Relaxed structures from a DFT study of Co on Ge's site in Ge4Se3S (P-1)

They can include metastable forms and reference structures, such as a clean host or a free molecule. Learned potentials proposed many of the starting structures, and made any amorphous part.

A periodic cell (CoGe31S8Se24, charge +1), relaxed in r2SCAN+rVV10 with forces of up to 0.13 eV/Å left:
64
Lattice="-11.7588 0.0165 -0.0215 3.5389 -2.9523 -10.8487 -3.7098 -11.5476 0.0072" pbc="T T T"
Ge -6.065 -13.272 -9.672
Ge -7.1 -7.498 -9.66
Ge -1.073 -7.68 -9.582
Ge -3.403 -10.56 -9.483
Ge -4.636 -4.675 -9.477
Ge -9.223 -10.676 -9.42
Ge 1.466 -4.932 -9.393
Se -9.5 -8.101 -9.273
Se -1.963 -13.938 -9.232
Se -8.704 -13.721 -9.153
Se 0.1 -11.443 -9.236
Se -5.973 -10.799 -9.233
Se -3.576 -8.037 -9.229
Se -1.096 -5.148 -9.232
Co -11.366 -13.772 -9.121
Se -7.159 -4.784 -9.149
Se -1.708 -2.177 -7.221
S -2.915 -11.008 -7.129
Se -0.609 -8.142 -7.105
Se -6.569 -7.858 -7.149
S -4.099 -5.067 -7.134
S -8.859 -10.888 -7.02
S -9.956 -5.249 -7.027
Se -7.609 -2.264 -6.868
Ge -2.865 -13.389 -6.817
Ge -12.293 -10.661 -6.825
Ge -4.054 -7.477 -6.755
Ge -1.709 -4.698 -6.795
Ge -6.489 -10.422 -6.728
Ge -9.874 -7.673 -6.748
Ge -7.604 -4.821 -6.573
Ge -8.812 -13.296 -6.538
Ge -4.383 -9.7 -4.158
Ge -12.765 -12.641 -4.097
Ge -10.264 -9.699 -4.122
Ge -7.935 -6.915 -4.127
Ge -2.051 -6.909 -4.133
Ge -5.438 -3.951 -4.113
Ge 0.425 -3.954 -4.139
Ge -3.128 -1.15 -4.127
Se -4.322 -12.262 -3.899
Se -5.407 -6.493 -3.853
Se -10.227 -12.243 -3.831
S -7.878 -9.336 -3.78
S -1.992 -9.327 -3.815
Se -11.286 -6.482 -3.842
S -3.053 -3.564 -3.805
S -8.954 -3.53 -3.804
Se -4.896 -9.364 -1.669
Se -11.874 -3.539 -1.662
Se -10.816 -9.311 -1.622
Se -2.479 -6.463 -1.63
Se -8.346 -6.431 -1.64
Se -5.968 -3.578 -1.634
Se -3.547 -0.685 -1.632
Se -9.48 -0.637 -1.633
Ge -13.351 -9.632 -1.468
Ge -7.399 -9.705 -1.423
Ge -4.974 -6.844 -1.351
Ge -8.493 -3.894 -1.431
Ge -2.631 -3.917 -1.421
Ge -0.244 -1.019 -1.406
Ge -10.853 -6.776 -1.344
Ge -6.053 -1.056 -1.339

A periodic cell (CoGe31S8Se24, charge +1, atomic moments summing to 2 μB), relaxed in r2SCAN+rVV10 with forces of up to 0.29 eV/Å left:
64
Lattice="-11.7588 0.0165 -0.0215 3.5389 -2.9523 -10.8487 -3.7098 -11.5476 0.0072" pbc="T T T"
Ge -7.056 -7.477 -9.66
Ge -5.887 -13.4 -9.535
Ge -9.254 -10.639 -9.476
Ge -1.094 -7.719 -9.549
Ge -3.391 -10.595 -9.45
Ge 1.326 -4.885 -9.438
Ge -4.583 -4.707 -9.44
Se 0.059 -11.209 -9.308
Se -9.473 -8.067 -9.29
Se -2.379 -13.93 -9.248
Se -8.404 -13.747 -9.195
Se -5.906 -10.89 -9.204
Se -3.567 -8.074 -9.21
Se -1.19 -5.201 -9.208
Se -7.134 -4.841 -9.212
Co -11.749 -13.657 -9.127
S -2.893 -11.029 -7.106
S -8.837 -10.898 -7.074
Se -0.615 -8.12 -7.071
Se -6.55 -7.897 -7.144
S -9.983 -5.203 -7.065
S -4.111 -5.119 -7.079
Se -1.72 -2.229 -7.051
Ge -12.264 -10.655 -6.873
Ge -9.885 -7.623 -6.782
Se -7.529 -2.254 -6.845
Ge 0.818 -1.887 -6.799
Ge -6.477 -10.436 -6.727
Ge -4.05 -7.523 -6.725
Ge -7.61 -4.806 -6.673
Ge -1.719 -4.763 -6.734
Ge -8.734 -13.303 -6.642
Ge -4.35 -9.718 -4.162
Ge -7.92 -6.903 -4.158
Ge -12.736 -12.644 -4.132
Ge -10.242 -9.695 -4.147
Ge -2.028 -6.922 -4.149
Ge -5.452 -3.94 -4.128
Ge 0.432 -3.94 -4.142
Ge -3.127 -1.142 -4.147
Se -4.316 -12.26 -3.858
Se -10.213 -12.226 -3.803
S -7.855 -9.312 -3.799
S -1.965 -9.33 -3.808
Se -11.278 -6.466 -3.849
Se -5.409 -6.478 -3.826
S -8.958 -3.522 -3.793
S -3.076 -3.549 -3.787
Se -4.88 -9.367 -1.673
Se -10.774 -9.303 -1.659
Se -2.472 -6.457 -1.655
Se -8.356 -6.419 -1.666
Se -11.883 -3.529 -1.67
Se -5.999 -3.556 -1.639
Se -3.571 -0.669 -1.647
Se -9.457 -0.642 -1.643
Ge -13.298 -9.642 -1.451
Ge -7.391 -9.689 -1.428
Ge -8.509 -3.889 -1.428
Ge -2.632 -3.921 -1.405
Ge -0.218 -1.012 -1.36
Ge -4.956 -6.856 -1.318
Ge -10.846 -6.779 -1.345
Ge -6.065 -1.033 -1.321

A periodic cell (CoGe31S8Se24, charge +1, atomic moments summing to 3.4 μB), relaxed in r2SCAN+rVV10 with forces of up to 0.16 eV/Å left:
64
Lattice="-11.7588 0.0165 -0.0215 3.5389 -2.9523 -10.8487 -3.7098 -11.5476 0.0072" pbc="T T T"
Ge -5.907 -13.419 -9.55
Ge -7.031 -7.516 -9.624
Ge -9.256 -10.623 -9.454
Ge -3.395 -10.609 -9.454
Ge -1.078 -7.7 -9.543
Ge -4.587 -4.741 -9.456
Ge 1.344 -4.882 -9.423
Se -2.381 -13.914 -9.279
Se 0.04 -11.162 -9.298
Se -8.44 -13.767 -9.208
Se -5.917 -10.905 -9.215
Se -9.469 -8.059 -9.242
Se -3.558 -8.079 -9.219
Se -1.177 -5.18 -9.221
Se -7.128 -4.912 -9.19
Co -11.779 -13.57 -9.117
S -2.905 -11.011 -7.105
S -8.838 -10.919 -7.061
Se -0.622 -8.111 -7.065
Se -6.537 -7.942 -7.109
S -9.983 -5.192 -7.057
S -4.094 -5.147 -7.09
Se -1.702 -2.252 -7.074
Ge -12.27 -10.643 -6.843
Se -7.558 -2.251 -6.846
Ge 0.834 -1.877 -6.808
Ge -8.75 -13.328 -6.671
Ge -6.472 -10.481 -6.738
Ge -9.884 -7.604 -6.742
Ge -4.037 -7.555 -6.739
Ge -7.6 -4.794 -6.658
Ge -1.708 -4.787 -6.741
Ge -4.332 -9.723 -4.203
Ge -2.019 -6.918 -4.171
Ge -5.448 -3.942 -4.159
Ge -3.112 -1.152 -4.201
Ge -12.731 -12.651 -4.139
Ge -10.255 -9.676 -4.123
Ge -7.926 -6.894 -4.139
Ge 0.415 -3.931 -4.135
Se -4.309 -12.263 -3.86
Se -10.222 -12.205 -3.797
S -7.871 -9.296 -3.788
S -1.96 -9.33 -3.809
Se -5.415 -6.467 -3.823
Se -11.285 -6.447 -3.811
S -3.074 -3.55 -3.8
S -8.977 -3.519 -3.784
Se -4.869 -9.363 -1.706
Se -8.352 -6.41 -1.651
Se -2.481 -6.441 -1.669
Se -5.994 -3.551 -1.678
Se -11.895 -3.522 -1.654
Se -3.558 -0.663 -1.697
Se -10.775 -9.308 -1.64
Se -9.467 -0.632 -1.644
Ge -13.3 -9.637 -1.452
Ge -7.375 -9.684 -1.426
Ge -8.504 -3.877 -1.413
Ge -2.644 -3.913 -1.419
Ge -0.217 -1.014 -1.364
Ge -4.953 -6.857 -1.319
Ge -10.839 -6.787 -1.303
Ge -6.05 -1.031 -1.321

A periodic cell (CoGe31S8Se24, charge +3, atomic moments summing to 3.4 μB), relaxed in r2SCAN+rVV10 with forces of up to 0.13 eV/Å left:
64
Lattice="-11.7588 0.0165 -0.0215 3.5389 -2.9523 -10.8487 -3.7098 -11.5476 0.0072" pbc="T T T"
Ge -5.901 -13.457 -9.551
Ge -7.01 -7.567 -9.587
Ge -9.25 -10.583 -9.49
Ge -1.087 -7.725 -9.526
Ge -4.582 -4.784 -9.458
Ge -3.401 -10.644 -9.439
Ge 1.34 -4.901 -9.438
Se -2.418 -13.929 -9.254
Se 0.038 -11.113 -9.293
Se -8.431 -13.812 -9.229
Co -11.845 -13.463 -9.156
Se -5.92 -10.942 -9.219
Se -9.466 -8.057 -9.25
Se -3.568 -8.112 -9.219
Se -1.175 -5.213 -9.206
Se -7.103 -5.028 -9.208
S -2.918 -11.023 -7.101
S -8.832 -10.947 -7.103
Se -0.624 -8.088 -7.051
Se -6.533 -8.001 -7.098
S -9.972 -5.184 -7.064
S -4.107 -5.184 -7.099
Se -1.751 -2.28 -7.076
Se -7.567 -2.274 -6.932
Ge -12.278 -10.618 -6.835
Ge 0.788 -1.882 -6.788
Ge -8.757 -13.348 -6.718
Ge -6.476 -10.542 -6.735
Ge -9.876 -7.594 -6.749
Ge -4.035 -7.597 -6.747
Ge -7.603 -4.801 -6.678
Ge -1.734 -4.814 -6.735
Ge -12.719 -12.62 -4.151
Ge -10.207 -9.665 -4.169
Ge -4.35 -9.684 -4.162
Ge -2.025 -6.894 -4.163
Ge -3.127 -1.133 -4.17
Ge -7.893 -6.887 -4.136
Ge -5.445 -3.942 -4.146
Ge 0.422 -3.898 -4.142
Se -4.326 -12.233 -3.86
Se -10.202 -12.194 -3.813
S -7.84 -9.287 -3.765
S -1.966 -9.304 -3.823
Se -5.399 -6.464 -3.774
Se -11.282 -6.423 -3.828
S -8.966 -3.488 -3.777
S -3.079 -3.541 -3.779
Se -4.856 -9.361 -1.652
Se -10.763 -9.29 -1.683
Se -8.361 -6.389 -1.651
Se -11.885 -3.507 -1.659
Se -6.004 -3.526 -1.659
Se -3.572 -0.652 -1.666
Se -9.463 -0.601 -1.66
Se -2.458 -6.423 -1.642
Ge -13.282 -9.601 -1.478
Ge -7.37 -9.679 -1.389
Ge -8.507 -3.863 -1.415
Ge -2.631 -3.894 -1.401
Ge -0.205 -0.998 -1.372
Ge -10.845 -6.779 -1.332
Ge -4.919 -6.849 -1.257
Ge -6.063 -1.011 -1.335

A periodic cell (CoGe31S8Se24, charge +3), relaxed in r2SCAN+rVV10 with forces of up to 0.15 eV/Å left:
64
Lattice="-11.7588 0.0165 -0.0215 3.5389 -2.9523 -10.8487 -3.7098 -11.5476 0.0072" pbc="T T T"
Ge -6.1 -13.31 -9.606
Ge -1.061 -7.678 -9.569
Ge -7.114 -7.507 -9.603
Ge -3.423 -10.591 -9.49
Ge -9.233 -10.679 -9.376
Ge 1.449 -4.95 -9.389
Ge -4.658 -4.67 -9.436
Se -1.997 -13.962 -9.278
Se -3.553 -8.051 -9.271
Se -1.107 -5.149 -9.296
Se 0.104 -11.424 -9.23
Se -5.989 -10.83 -9.217
Se -9.511 -8.098 -9.22
Co -11.39 -13.766 -9.109
Se -8.747 -13.714 -9.084
Se -7.182 -4.804 -9.119
Se -1.74 -2.217 -7.182
S -2.929 -11.007 -7.144
Se -0.644 -8.128 -7.097
Se -6.568 -7.903 -7.114
S -4.102 -5.111 -7.108
S -8.886 -10.88 -6.974
S -10.005 -5.209 -7.012
Ge -2.88 -13.409 -6.871
Se -7.709 -2.237 -6.851
Ge -12.305 -10.67 -6.819
Ge -4.051 -7.522 -6.803
Ge -1.709 -4.751 -6.829
Ge -6.502 -10.447 -6.716
Ge -9.911 -7.64 -6.718
Ge -7.663 -4.794 -6.561
Ge -8.911 -13.27 -6.476
Ge -4.274 -9.751 -4.327
Ge -3.064 -1.217 -4.254
Ge -1.961 -6.926 -4.198
Ge -5.401 -4.001 -4.191
Ge -7.916 -6.876 -4.07
Ge -11.31 -3.901 -4.141
Ge -12.761 -12.582 -3.997
Se -4.24 -12.321 -4.01
Ge -10.265 -9.617 -4.036
S -1.894 -9.368 -3.876
Se -5.376 -6.529 -3.874
S -3.01 -3.62 -3.881
Se -10.23 -12.165 -3.816
S -7.882 -9.281 -3.761
Se -11.227 -6.451 -3.788
S -8.946 -3.462 -3.773
Se -4.812 -9.417 -1.8
Se -2.431 -6.487 -1.665
Se -5.922 -3.574 -1.707
Se -3.482 -0.719 -1.741
Se -8.313 -6.411 -1.596
Se -11.887 -3.527 -1.62
Ge -13.356 -9.582 -1.509
Se -10.799 -9.296 -1.549
Ge -2.628 -3.947 -1.492
Ge -0.281 -1.005 -1.511
Se -9.519 -0.595 -1.534
Ge -7.301 -9.748 -1.422
Ge -4.908 -6.901 -1.375
Ge -8.441 -3.862 -1.398
Ge -10.822 -6.756 -1.266
Ge -5.981 -1.07 -1.328

A periodic cell (CoGe31S8Se24, charge -1, atomic moments summing to 1.9 μB), relaxed in r2SCAN+rVV10 with forces of up to 0.11 eV/Å left:
64
Lattice="-11.7588 0.0165 -0.0215 3.5389 -2.9523 -10.8487 -3.7098 -11.5476 0.0072" pbc="T T T"
Co -0.298 -13.193 -10.734
Ge -5.857 -13.469 -9.488
Ge -9.347 -10.571 -9.46
Ge -1.05 -7.722 -9.51
Ge -6.958 -7.583 -9.513
Ge 1.388 -4.792 -9.456
Se -2.382 -13.857 -9.401
Se -0.039 -11.029 -9.384
Ge -3.417 -10.632 -9.434
Ge -4.529 -4.784 -9.399
Se -5.945 -10.936 -9.198
Se -3.555 -8.096 -9.197
Se -9.44 -8.014 -9.212
Se -1.142 -5.188 -9.214
Se -8.375 -13.816 -9.133
Se -7.039 -5.065 -9.139
S -2.889 -11.008 -7.101
S -8.888 -10.893 -7.072
S -9.972 -5.117 -7.077
Se -0.643 -8.092 -7.016
Se -6.535 -8.002 -7.013
S -4.033 -5.159 -7.038
Se -1.628 -2.28 -7.011
Se -7.619 -2.216 -6.964
Ge -12.246 -10.665 -6.94
Ge 0.94 -1.889 -6.946
Ge -6.5 -10.544 -6.73
Ge -4.006 -7.576 -6.719
Ge -9.906 -7.542 -6.74
Ge -1.624 -4.815 -6.737
Ge -8.849 -13.311 -6.639
Ge -7.588 -4.718 -6.636
Ge -8.781 -1.333 -4.604
Ge -4.36 -9.733 -4.152
Ge -6.806 -12.652 -4.104
Ge -10.361 -9.697 -4.057
Ge -7.99 -6.885 -4.094
Ge -2.079 -6.933 -4.07
Ge -5.449 -3.907 -4.114
Ge 0.414 -3.904 -4.064
Se -10.104 -12.231 -3.839
Se -11.324 -6.441 -3.79
Se -5.442 -6.444 -3.813
S -8.932 -3.67 -3.835
S -3.056 -3.524 -3.762
Se -4.275 -12.218 -3.724
S -7.977 -9.303 -3.744
S -2.052 -9.337 -3.632
Se -9.299 -0.766 -1.803
Se -5.053 -9.228 -1.695
Se -8.413 -6.444 -1.592
Se -2.506 -6.376 -1.617
Se -5.992 -3.545 -1.627
Se -11.846 -3.434 -1.562
Se -3.567 -0.64 -1.622
Se -10.93 -9.338 -1.539
Ge -7.541 -9.67 -1.372
Ge -8.518 -3.887 -1.433
Ge -2.615 -3.822 -1.374
Ge -13.427 -9.932 -1.298
Ge -10.936 -6.797 -1.272
Ge -5.016 -6.703 -1.296
Ge -6.076 -1.023 -1.317
Ge 0.054 -0.881 -1.254

A periodic cell (CoGe31S8Se24, charge -3), relaxed in r2SCAN+rVV10 with forces of up to 0.12 eV/Å left:
64
Lattice="-11.7588 0.0165 -0.0215 3.5389 -2.9523 -10.8487 -3.7098 -11.5476 0.0072" pbc="T T T"
Se -3.014 -13.281 -9.759
Ge -5.803 -13.485 -9.496
Ge -6.985 -7.702 -9.541
Ge -1.092 -7.517 -9.512
Ge -9.447 -10.711 -9.411
Ge -3.43 -10.619 -9.397
Ge -4.482 -4.842 -9.395
Se -8.461 -13.832 -9.259
Se -5.994 -10.926 -9.256
Se -0.183 -11.204 -9.171
Se -9.481 -8.096 -9.224
Se -3.603 -7.869 -9.224
Se -7.004 -5.188 -9.183
Se -0.993 -5.042 -9.207
Ge 1.921 -4.007 -9.147
Co -1.131 -13.419 -8.431
S -8.875 -10.986 -7.071
S -3.037 -10.813 -7.021
Se -6.529 -8.042 -7.047
Se -0.644 -7.964 -7.027
S -4.071 -5.086 -7.023
Se -1.593 -2.231 -7.04
S -9.816 -5.202 -6.929
Se -7.604 -2.367 -6.875
Ge -6.473 -10.599 -6.771
Ge -0.641 -10.53 -6.789
Ge -9.877 -7.596 -6.75
Ge -3.997 -7.515 -6.77
Ge -1.612 -4.74 -6.812
Ge -5.086 -1.879 -6.821
Ge -2.605 -13.309 -6.697
Ge -7.472 -4.87 -6.617
Ge -8.938 -1.223 -4.263
Ge -10.199 -9.761 -4.222
Ge -4.346 -9.742 -4.222
Ge -7.887 -6.981 -4.198
Ge -2.027 -6.936 -4.159
Ge 0.456 -3.951 -4.181
Ge -3.124 -1.19 -4.223
Ge -5.447 -4.005 -4.133
S -7.833 -9.376 -3.958
Se -10.143 -12.295 -3.81
Se -4.312 -12.279 -3.834
S -1.956 -9.35 -3.832
Se -11.274 -6.482 -3.844
Se -5.384 -6.532 -3.791
S -8.929 -3.604 -3.761
S -3.059 -3.607 -3.799
Se -10.736 -9.368 -1.697
Se -4.788 -9.397 -1.729
Se -8.364 -6.469 -1.662
Se -11.87 -3.545 -1.662
Se -9.451 -0.664 -1.712
Se -3.515 -0.736 -1.711
Se -2.462 -6.454 -1.625
Se -5.964 -3.603 -1.627
Ge -13.256 -9.696 -1.467
Ge -7.283 -9.755 -1.441
Ge -8.488 -3.935 -1.386
Ge -2.622 -3.907 -1.403
Ge -10.846 -6.854 -1.334
Ge -4.931 -6.898 -1.252
Ge -6.011 -1.06 -1.289
Ge -0.201 -1.03 -1.316

A periodic cell (CoGe31S8Se24, charge -2, atomic moments summing to 1.2 μB), relaxed in r2SCAN+rVV10:
64
Lattice="-11.7588 0.0165 -0.0215 3.5389 -2.9523 -10.8487 -3.7098 -11.5476 0.0072" pbc="T T T"
Co -0.268 -13.001 -10.788
Ge -5.853 -13.472 -9.486
Ge -9.343 -10.552 -9.461
Ge -1.008 -7.724 -9.529
Ge -6.947 -7.562 -9.543
Ge 1.436 -4.78 -9.506
Se -2.329 -13.825 -9.423
Se -0.045 -10.948 -9.353
Ge -3.408 -10.623 -9.433
Ge -4.528 -4.757 -9.421
Se -5.936 -10.942 -9.189
Se -3.523 -8.088 -9.21
Se -9.424 -7.983 -9.231
Se -1.106 -5.185 -9.234
Se -8.372 -13.798 -9.118
Se -7.034 -5.051 -9.134
S -2.882 -11.01 -7.1
S -8.878 -10.879 -7.069
S -4.002 -5.169 -7.055
S -9.95 -5.105 -7.085
Se -0.624 -8.055 -7.018
Se -6.517 -7.986 -7.035
Se -1.606 -2.273 -7.011
Ge 0.974 -1.898 -6.955
Ge -12.245 -10.634 -6.909
Se -7.626 -2.183 -6.931
Ge -1.592 -4.81 -6.755
Ge -6.492 -10.524 -6.723
Ge -3.988 -7.577 -6.733
Ge -9.88 -7.522 -6.742
Ge -8.851 -13.294 -6.614
Ge -7.588 -4.684 -6.615
Ge -8.837 -1.33 -4.509
Ge -4.391 -9.812 -4.18
Ge -2.073 -7.036 -4.112
Ge -8.02 -6.865 -4.089
Ge -11.343 -4.006 -4.082
Ge -5.442 -3.862 -4.097
Ge -3.058 -1.116 -4.087
Ge -10.418 -9.681 -4.022
Se -11.299 -6.601 -3.875
Se -10.145 -12.24 -3.838
S -8.013 -9.285 -3.76
Se -5.46 -6.408 -3.849
S -8.911 -3.686 -3.833
S -3.046 -3.538 -3.761
S -2.08 -9.428 -3.663
Se -4.302 -12.228 -3.571
Se -5.094 -9.185 -1.73
Se -2.534 -6.477 -1.66
Se -9.371 -0.806 -1.709
Se -8.434 -6.435 -1.595
Se -11.757 -3.696 -1.649
Se -5.988 -3.526 -1.617
Se -3.619 -0.618 -1.628
Se -10.924 -9.337 -1.544
Ge -7.588 -9.651 -1.391
Ge -5.05 -6.684 -1.36
Ge -8.528 -3.88 -1.437
Ge -2.466 -3.933 -1.402
Ge -13.494 -9.987 -1.299
Ge -10.98 -6.762 -1.329
Ge -6.136 -0.997 -1.331
Ge -0.039 -0.718 -0.937

A periodic cell (CoGe31S8Se24, charge -2, atomic moments summing to 2.5 μB), relaxed in r2SCAN+rVV10:
64
Lattice="-11.7588 0.0165 -0.0215 3.5389 -2.9523 -10.8487 -3.7098 -11.5476 0.0072" pbc="T T T"
Co -0.373 -13.134 -10.666
Ge -6.967 -7.569 -9.571
Ge -5.872 -13.467 -9.494
Ge -9.345 -10.576 -9.497
Ge -1.034 -7.723 -9.528
Ge 1.385 -4.781 -9.486
Se -2.428 -13.838 -9.387
Se -0.058 -10.992 -9.376
Ge -3.417 -10.628 -9.439
Ge -4.548 -4.762 -9.443
Se -5.943 -10.937 -9.202
Se -3.536 -8.092 -9.203
Se -9.441 -8.013 -9.24
Se -1.139 -5.189 -9.211
Se -7.055 -5.051 -9.161
Se -8.396 -13.801 -9.137
S -2.897 -11.003 -7.101
S -8.89 -10.889 -7.087
S -4.035 -5.159 -7.067
S -9.966 -5.123 -7.093
Se -0.633 -8.092 -7.022
Se -6.531 -7.992 -7.05
Se -1.64 -2.275 -7.007
Se -7.636 -2.203 -6.956
Ge -12.249 -10.659 -6.926
Ge 0.924 -1.883 -6.923
Ge -9.893 -7.548 -6.751
Ge -6.506 -10.53 -6.728
Ge -4.009 -7.569 -6.725
Ge -1.634 -4.813 -6.732
Ge -8.858 -13.298 -6.625
Ge -7.595 -4.716 -6.649
Ge -8.796 -1.348 -4.585
Ge -6.776 -12.629 -4.057
Ge -10.332 -9.68 -4.056
Ge -4.377 -9.732 -4.117
Ge -2.057 -7.032 -4.058
Ge -7.951 -6.866 -4.131
Ge -11.35 -3.977 -4.057
Ge -5.43 -3.853 -4.098
Se -10.114 -12.245 -3.856
Se -5.411 -6.402 -3.85
S -7.917 -9.289 -3.825
Se -11.29 -6.556 -3.843
S -8.919 -3.685 -3.839
S -3.046 -3.506 -3.753
Se -4.284 -12.188 -3.611
S -2.083 -9.396 -3.553
Se -5.117 -9.179 -1.689
Se -9.313 -0.785 -1.709
Se -10.776 -9.379 -1.586
Se -8.359 -6.437 -1.626
Se -2.512 -6.433 -1.623
Se -11.805 -3.6 -1.611
Se -5.985 -3.518 -1.621
Se -3.601 -0.583 -1.606
Ge -7.646 -9.588 -1.436
Ge -8.51 -3.884 -1.448
Ge -2.52 -3.892 -1.383
Ge -10.871 -6.879 -1.323
Ge -5.034 -6.677 -1.34
Ge -6.104 -0.982 -1.339
Ge -13.544 -9.994 -1.143
Ge 0.063 -0.758 -1.085

A periodic cell (CoGe31S8Se24, atomic moments summing to 1.1 μB), relaxed in r2SCAN+rVV10 with forces of up to 0.11 eV/Å left:
64
Lattice="-11.7588 0.0165 -0.0215 3.5389 -2.9523 -10.8487 -3.7098 -11.5476 0.0072" pbc="T T T"
Co -0.272 -13.2 -10.727
Se -2.298 -13.851 -9.461
Ge -5.892 -13.438 -9.515
Ge -9.3 -10.599 -9.456
Ge -1.057 -7.706 -9.524
Ge -6.953 -7.583 -9.507
Ge 1.439 -4.834 -9.455
Se -0.026 -11.09 -9.445
Ge -3.431 -10.605 -9.439
Ge -4.52 -4.782 -9.385
Se -5.955 -10.914 -9.194
Se -3.561 -8.071 -9.194
Se -9.441 -8.038 -9.224
Se -1.108 -5.176 -9.211
Se -8.389 -13.81 -9.127
Se -7.032 -5.06 -9.138
S -2.887 -11.002 -7.104
S -8.902 -10.894 -7.069
S -9.965 -5.122 -7.078
Se -1.566 -2.29 -7.06
Ge -2.72 -13.415 -6.962
Ge -12.248 -10.694 -6.962
Se -0.639 -8.133 -7.038
Se -6.541 -7.991 -7.006
S -4.02 -5.142 -7.029
Se -7.597 -2.224 -6.944
Ge -9.907 -7.566 -6.76
Ge -6.509 -10.53 -6.722
Ge -4.008 -7.558 -6.71
Ge -1.604 -4.813 -6.735
Ge -8.824 -13.311 -6.632
Ge -7.579 -4.739 -6.641
Ge -8.748 -1.352 -4.62
Ge -4.4 -9.714 -4.158
Ge -10.394 -9.713 -4.055
Ge -8.005 -6.899 -4.093
Ge -2.088 -6.893 -4.05
Ge -5.444 -3.924 -4.125
Ge 0.427 -3.88 -4.057
Ge -3.115 -1.113 -4.106
Se -10.097 -12.235 -3.812
Se -5.446 -6.46 -3.814
Se -11.335 -6.416 -3.78
S -8.922 -3.665 -3.815
S -3.049 -3.534 -3.763
Se -4.288 -12.206 -3.723
S -8.025 -9.313 -3.711
S -2.092 -9.31 -3.613
Se -9.31 -0.744 -1.785
Se -5.067 -9.24 -1.703
Se -8.436 -6.458 -1.59
Se -2.525 -6.367 -1.601
Se -5.977 -3.571 -1.627
Se -3.563 -0.662 -1.609
Se -11.004 -9.307 -1.519
Se -11.858 -3.387 -1.544
Ge -8.502 -3.904 -1.409
Ge -2.633 -3.805 -1.374
Ge -13.456 -9.927 -1.337
Ge -7.545 -9.696 -1.339
Ge -10.963 -6.76 -1.264
Ge -5.038 -6.704 -1.294
Ge -6.066 -1.055 -1.288
Ge 0.049 -0.873 -1.289

A periodic cell (CoGe31S8Se24, atomic moments summing to 2.7 μB), relaxed in r2SCAN+rVV10 with forces of up to 0.24 eV/Å left:
64
Lattice="-11.7588 0.0165 -0.0215 3.5389 -2.9523 -10.8487 -3.7098 -11.5476 0.0072" pbc="T T T"
Ge -7.074 -7.476 -9.667
Ge -5.887 -13.391 -9.55
Ge -1.094 -7.716 -9.552
Ge -9.255 -10.637 -9.458
Ge -3.398 -10.596 -9.458
Ge 1.327 -4.887 -9.42
Ge -4.607 -4.712 -9.443
Se -2.395 -13.932 -9.273
Se 0.053 -11.217 -9.324
Se -9.484 -8.063 -9.276
Se -8.413 -13.744 -9.196
Se -5.925 -10.87 -9.222
Se -3.576 -8.073 -9.218
Se -1.196 -5.193 -9.223
Se -7.16 -4.82 -9.195
Co -11.757 -13.658 -9.089
S -2.885 -11.018 -7.113
S -8.836 -10.885 -7.059
Se -0.64 -8.113 -7.069
Se -6.576 -7.888 -7.138
S -10.006 -5.189 -7.05
S -4.124 -5.098 -7.078
Se -1.724 -2.222 -7.062
Ge -12.25 -10.655 -6.876
Ge -9.905 -7.619 -6.766
Ge -1.727 -4.761 -6.753
Se -7.543 -2.234 -6.794
Ge 0.819 -1.879 -6.815
Ge -8.733 -13.293 -6.651
Ge -6.468 -10.431 -6.745
Ge -4.07 -7.511 -6.746
Ge -7.627 -4.792 -6.657
Ge -4.346 -9.719 -4.17
Ge -10.24 -9.699 -4.137
Ge -7.901 -6.912 -4.149
Ge -2.019 -6.939 -4.144
Ge -5.459 -3.934 -4.122
Ge 0.424 -3.948 -4.128
Ge -9.006 -1.118 -4.135
Ge -3.114 -1.149 -4.141
Se -4.294 -12.267 -3.868
Se -10.192 -12.231 -3.803
S -1.955 -9.354 -3.81
S -7.848 -9.33 -3.815
Se -11.263 -6.474 -3.846
Se -5.383 -6.475 -3.849
S -3.074 -3.562 -3.801
S -8.963 -3.547 -3.79
Se -4.858 -9.375 -1.675
Se -8.344 -6.431 -1.654
Se -2.47 -6.441 -1.656
Se -10.753 -9.317 -1.64
Se -5.976 -3.567 -1.632
Se -11.876 -3.536 -1.648
Se -3.565 -0.672 -1.65
Se -9.461 -0.64 -1.645
Ge -13.287 -9.639 -1.454
Ge -7.372 -9.686 -1.443
Ge -8.495 -3.895 -1.423
Ge -2.632 -3.907 -1.417
Ge -0.223 -1.017 -1.371
Ge -4.953 -6.857 -1.339
Ge -10.838 -6.793 -1.337
Ge -6.062 -1.036 -1.315
